First-principles data

RPBE ΔSCF on r2SCAN+rVV10 geometries gives a Si atom (bonded to 2 N and 2 C) of intact adsorbed SiMe2(NMe2)2 on adsorbate-free Al(111) (θ = 0.91 nm⁻²) (remark: its lab check passed, but had no case like this; the hole is probably overscreened in this small cell) a core-level Si 2p3/2 binding energy (from the Fermi level, calibrated to one measured line) of 102.17 eV. r2SCAN ΔSCF on r2SCAN+rVV10 geometries predicts that a surface Si atom (bonded to 3 C, and to Br of the adsorbate; level with the adsorbate-free surface's top heavy atom) beside reacted HBr (split into Br (on Si) and H (on C)) on bare (11$\bar{2}$0) face of 4H-SiC (θ = 0.93 nm⁻²) (remark: its lab check passed, but had no case like this; other products may be lower) has a core-level Si 2p3/2 binding energy (from the vacuum level of the adsorbate-free surface, calibrated to one measured line) of 105.56 eV, a core-level Si 2p3/2 binding-energy shift (relative to the substrate's own line) of 0.02 eV, an initial-state part of the Si 2p3/2 shift (relative to the substrate's own line) of -0.11 eV and a final-state (screening) part of the Si 2p3/2 shift (relative to the substrate's own line) of 0.13 eV. HSE06 ΔSCF on r2SCAN+rVV10 geometries predicts that a Si atom (in Cl3Si; bonded to 3 Cl, and to Si of the surface) of reacted SiCl4 (split into Cl3Si (on Si) and Cl (on Si)) on bare Si(111) reconstructed 2×2 with adatoms and rest atoms (θ = 0.65 nm⁻²) (remark: its lab check passed, but had no case like this; the real surface's full reconstruction is left out; other products may be lower) has a core-level Si 2p3/2 binding energy (from the vacuum level of the adsorbate-free surface, calibrated to one measured line) of 107.34 eV and a core-level Si 2p3/2 binding-energy shift (relative to the substrate's own line) of 3.23 eV. HSE06 ΔSCF on r2SCAN+rVV10 geometries predicts that a Si atom (in SiH3; bonded to 3 H, and to O of the surface) of the adsorbed product of the step O-H* + SiH3(NiPr2) → O-SiH3* + HNiPr2 on hydroxylated m-HfO$_{2}$($\bar{1}$11) with 2.3 terminal OH, 2.3 bridging OH and 2.3 H$_{2}$O per nm² (θ = 0.76 nm⁻²) (remark: its lab check passed, but had no case like this; the product may have lower forms) has a core-level Si 2p3/2 binding energy (from the vacuum level of the adsorbate-free surface, calibrated to one measured line) of 106.17 eV. HSE06 ΔSCF on r2SCAN+rVV10 geometries predicts that a surface Si atom (bonded to O and 2 C, and to Cl of the adsorbate; 1.1 Å below the adsorbate-free surface's top heavy atom) beside reacted BCl3 (split into CH3BCl2 (with CH3 from the slab, with no bond to the surface) and Cl (on Si)) on OSiMe3- and OH-terminated amorphous SiO$_{2}$ (2.1 and 2.1 per nm², respectively) (θ = 0.69 nm⁻²) (remark: its lab check passed, but had no case like this; one small patch, and a learned potential made the glass; the surface is metastable, as it has a lower form; other products may be lower) has a core-level Si 2p3/2 binding energy (from the vacuum level of the adsorbate-free surface, calibrated to one measured line) of 106.84 eV and a core-level Si 2p3/2 binding-energy shift (relative to the substrate's own line) of -1.58 eV. r2SCAN ΔSCF on r2SCAN+rVV10 geometries predicts that a surface Si atom (bonded to 3 N, and to Cl of the adsorbate; 0.4 Å above the adsorbate-free surface's top heavy atom) beside reacted SiMe3Cl (split into C3H9Si (on N) and Cl (on Si)) on pristine β-Si$_{3}$N$_{4}$(10$\bar{1}$0) (θ = 0.76 nm⁻²) (remark: its lab check passed, but had no case like this; other products may be lower) has a core-level Si 2p3/2 binding energy (from the vacuum level of the adsorbate-free surface, calibrated to one measured line) of 108.04 eV, a core-level Si 2p3/2 binding-energy shift (relative to the substrate's own line) of 0.65 eV, an initial-state part of the Si 2p3/2 shift (relative to the substrate's own line) of 0.55 eV and a final-state (screening) part of the Si 2p3/2 shift (relative to the substrate's own line) of 0.10 eV. RPBE ΔSCF on r2SCAN+rVV10 geometries predicts that a surface Si atom (bonded to 4 Ti and 2 Si, and to S of the adsorbate; level with the adsorbate-free surface's top heavy atom) beside intact adsorbed COS on pristine (001) facet of C54-type TiSi$_{2}$ (θ = 0.64 nm⁻²) (remark: its lab check passed, but had no case like this; the thin slab distorts; the surface is metastable, as it has a lower form; partly dissociated, with a bond stretched by over 18%) has a core-level Si 2p3/2 binding energy (from the Fermi level, calibrated to one measured line) of 99.85 eV and a core-level Si 2p3/2 binding-energy shift (relative to the substrate's own line) of 0.77 eV. RPBE ΔSCF on r2SCAN+rVV10 geometries gives a surface Si atom (bonded to 4 Ni and Si, and to O of the adsorbate; level with the adsorbate-free surface's top heavy atom) beside intact adsorbed Cr(CO)6 on bare NiSi(010), in the setting Pnma, whose b is the shortest axis (coverage 0.89 per nm²) (remark: its lab check passed, but had no case like this; the thin slab distorts; the surface is metastable, as it has a lower form; at best metastable, as a reacted form is lower) a core-level Si 2p3/2 binding energy (from the Fermi level, calibrated to one measured line) of 99.83 eV and a core-level Si 2p3/2 binding-energy shift (relative to the substrate's own line) of 0.15 eV. PBEsol ΔSCF on r2SCAN+rVV10 geometries predicts that a Si atom (bonded to H and 2 N, and to 2 Ru of the surface) of intact adsorbed SiH2(NEt2)2 on Ru(0001) slab with an ordered (2×2) overlayer of O adatoms in threefold hcp positions (¼ monolayer) (θ = 0.57 nm⁻²) (remark: its lab check passed, but had no case like this; partly dissociated, with a bond stretched by over 18%; at best metastable, as a reacted form is lower; a bond of the surface opens) has a core-level Si 2p3/2 binding energy (from the Fermi level, calibrated to one measured line) of 100.58 eV. PBEsol ΔSCF on r2SCAN+rVV10 geometries predicts that a Si atom (in C6H14NSi; bonded to N, and to 3 Pd of the surface) of reacted SiH3(NiPr2) (split into C6H14NSi (on Pd) and 3 × H (on Pd)) on bare Pd(111) (coverage 0.95 per nm²) (remark: its lab check passed, but had no case like this; other products may be lower) has a core-level Si 2p3/2 binding energy (from the Fermi level, calibrated to one measured line) of 99.79 eV.